DFT results

| formula | space group | system | method | remark | result |
|---|---|---|---|---|---|
| zinc-blende AlSb | - | Co in an interstitial position | r2SCAN+rVV10 | this charge state isn't settled | Bader charge of the Co atom (defect charge +1) 0.13 e; Bader charge of the Co atom (defect charge 0) -0.23 e; Bader charge of the Co atom (defect charge -2) -1.50 e |
| monoclinic Al7N8Sc | #8 | Co-on-Sc substitution, chemically ordered alloy | r2SCAN | this charge state isn't settled | Bader charge of the Co atom (defect charge +1) 1.46 e |
| wurtzite BeO | - | Co in an interstitial position | r2SCAN | - | Bader charge of the Co atom (defect charge +3) 1.36 e; Bader charge of the Co atom (defect charge +1) 0.58 e; Bader charge of the Co atom (defect charge 0) -0.14 e; Bader charge of the Co atom (defect charge -1) -0.76 e; Bader charge of the Co atom (defect charge -2) -0.65 e; Bader charge of the Co atom (defect charge -3) -2.21 e |
| monoclinic Al3N4Y | #8 | Co-on-Y substitution, chemically ordered alloy | r2SCAN | this charge state isn't settled | Bader charge of the Co atom (defect charge +1) 1.29 e |
| tungstenite (S2W) | #194 | Co-on-W substitution | r2SCAN+rVV10 | - | Bader charge of the Co atom (defect charge -2) 0.91 e |
| CoCl2(10-14) carrying one additional CoCl2 formula unit | - | added Co atom (originally bonded to 4 Cl) carrying 2 Me2amd (the surface has 2 Cl fewer; Me2amd = N,N'-dimethylacetamidinate), cell area 1.49 nm² | r2SCAN+rVV10 | another spin state is close in energy | Bader charge of the Co atom 1.09 e; total Bader charge of the ligands -0.76 e; outward displacement of the Co atom 0.55 Å; length of the Co atom's shortest bond to the surface 2.41 Å; number of the Co atom's remaining bonds to the surface 1 |
| cubic BN | - | Co in an interstitial position | r2SCAN | - | Bader charge of the Co atom (defect charge +3) 0.90 e; Bader charge of the Co atom (defect charge +2) 0.74 e; Bader charge of the Co atom (defect charge +1) 0.52 e; Bader charge of the Co atom (defect charge 0) 0.36 e; Bader charge of the Co atom (defect charge -1) 0.03 e |
| ZrO2 | P42/nmc | interstitial Co | r2SCAN | - | Bader charge of the Co atom (defect charge 0) 0.54 e; Bader charge of the Co atom (defect charge -1) 0.26 e |